With rVV10, we obtain for Zr3S2Se4 (space group P3m1) (on the lattice of Ti3S2Se4) (remark: without LO-TO splitting) a highest Γ-point phonon frequency of 350 cm⁻¹.
With DFT (r2SCAN), we obtain for SrPbCl4 (space group #123) an a of 4.948 Å, a lattice constant c of 6.997 Å, a mass per unit volume of 4.232 g/cc, a mean nearest-neighbour (NN) spacing of 3.028 Å and an average distance d_avg from Cl to the 4 nearest atoms of 3.030 Å.
Calculations on CaS3 (space group #41) with BLYP yield a theoretical electronic band gap of 0.9 eV.
Calculations on Ag2AlBS4 (space group #82) (under biaxial strain of -1.5% in the (001) plane) with mTASK yield a theoretical electronic band gap of 3.6 eV.
With HISS, we obtain for Fe3Cu4Ga (space group #123) (same cell size and shape as Fe3Co4Ga) a total magnetic moment per atom of 1.2 μB per atom.
Calculations on TaIrRhZn (space group #119) (+0.75% uniaxial strain parallel to [001]) with DFT-PBEsol yield a lowest optical phonon frequency at Γ (imaginary shown as negative) of 132.4 cm⁻¹.
With DFT-PBEsol, we obtain for cubic antiperovskite La3AlN a volume per atom of 25 Å³ per atom.
With DFT (LDA), we obtain for Fe2Ni3Ag (space group #123) (remark: doubtful: it includes the strain energy of another functional's geometry) a formation energy from the elements of 0.1 eV/atom.
With HSE06+BSE, we obtain for Rb2HgSiSe4 (space group #121) (same cell size and shape as K2HgSiSe4) an Eb (lowest direct exciton) of 0.471 eV and an optical gap (lowest bright exciton) of 2.491 eV.
Calculations on WNi4 (space group I4/m) with DFT (r2SCAN) yield a formation energy from the elements of -0.1 eV/atom.
With DFT-PBEsol, we obtain for CdSiP2 (space group #122) (+2% (100) biaxial strain, out-of-plane dimension fixed) a ΔE vs. the undeformed cell of 9.129 meV atom⁻¹ and a direction-averaged in-plane stress σip (positive for tension) of 3.350 GPa.
With DFT (r2SCAN), we obtain for CsRbH4P2 (space group #6) a mass per unit volume of 2.367 g/cc, a mean nearest-neighbour (NN) spacing of 1.851 Å, an a of 5.815 Å, a b-axis lattice constant of 4.628 Å, a lattice constant c of 7.463 Å and an angle between the a and c axes of the conventional cell of 96.63 deg.
With MS-PBEl, we obtain for BaMgAl3 (space group #119) (+1% uniaxial strain parallel to [100]) a volume per atom of 26 Å³ per atom.
Calculations on Ca2MgH6 (space group #164) with DFT-PBEsol yield an ε(0) of 29.
With r²SCAN+rVV10, we obtain for SnC2N2S2 (space group #2) a formation energy from the elements of 0.1 eV/atom.
Calculations on ordered AlP0.5As0.5 (space group #156) with DFT-PBEsol yield a theoretical electronic band gap of 1.6 eV.
Calculations on GaAlB2N4 (space group #8) with AFQMC yield a cohesive energy Ec of 5.719 eV/atom.
With DFT (LDA), we obtain for CoPdSn4 (space group #123) a density of states within about 0.2 eV of the Fermi energy of 0.432 states/eV per atom.
Calculations on MgAl2O4 spinel (+1.6% [110] uniaxial strain, lateral dimensions fixed) with DFT (r2SCAN) yield a ΔE vs. the undeformed cell of 2.568 meV atom⁻¹ and a stress along the uniaxial loading direction (positive for tension) of 5.857 GPa.
With DFT (r2SCAN), we obtain for Mg2CdHgZnTe5 (space group #8) a transverse wave speed cT in a polycrystalline solid of 1.695 km/s and a Debye temperature ΘD from the average sound velocity of 176.0 K.
With DFT-PBEsol, we obtain for SnAu2InSb2 (space group P-4m2) (remark: doubtful) a density of states within about 0.2 eV of the Fermi energy of 0.530 states/eV per atom.
With hybrid DFT (HSE06), we obtain for HgGeSb2 (space group #166) (same cell size and shape as InGeSb2) a theoretical electronic band gap of 0.0 eV.
With DFT-PBEsol, we obtain for Zn2ZrO4 (space group Fd-3m) a volume per atom of 12 Å³ per atom.
With DFT-PBEsol, we obtain for Rh3Zn2In (space group #123) a formation energy from the elements of -0.4 eV/atom.
With DFT-PBEsol, we obtain for Mn5Fe3 (space group #155) a formation energy from the elements of 0.1 eV/atom.
Calculations on Cd3Hg2S4Te (space group #44) (under biaxial strain of -3% in the (100) plane) with PET-MAD-S 1.6 (machine-learned potential) yield a volume per atom of 27 Å³ per atom.
Calculations on LaTiAu2Ga (space group #119) with DFT-PBEsol yield an in-plane ρ0 × λ (⊥ c) of 15.87 10⁻¹⁶ Ω m², a product of resistivity and electron mean free path along the c direction of 30.68 10⁻¹⁶ Ω m², a ν (Hill average) of 0.392, a longitudinal sound velocity vl (polycrystalline) of 3.684 km/s, a transverse wave speed cT in a polycrystalline solid of 1.554 km/s and a Debye temperature ΘD from the average sound velocity of 190.4 K.
With rigid-ion Morse (force field), we obtain for Sr5BaO6 (space group #12) a volume per atom of 18 Å³ per atom.
With SevenNet-l3i5+D3(BJ) (machine-learned potential), we obtain for MgGeTeO6 (space group #149) (remark: without LO-TO splitting) a highest Γ-point phonon frequency of 684 cm⁻¹.
Calculations on CsK2TlCl4 (space group #10) (under biaxial strain of +2.4% in the (001) plane) with DFT (LDA) yield a ΔE vs. the undeformed cell of 2.097 meV atom⁻¹ and a direction-averaged in-plane stress σip (positive for tension) of 0.477 GPa.
With hybrid DFT (HSE06), we obtain for Nb2C (space group #162) (same cell size and shape as W2C) a theoretical electronic band gap of 0.0 eV. Experiment gives unstrained NbC0.5 (alloy, orthorhombic) a band gap of 0 eV (a metal, no gap).
With MACE-MPA-0 (machine-learned potential), we obtain for Ge6SiO8 (space group #216) a lowest optical phonon frequency at Γ (imaginary shown as negative) of -86.13 cm⁻¹.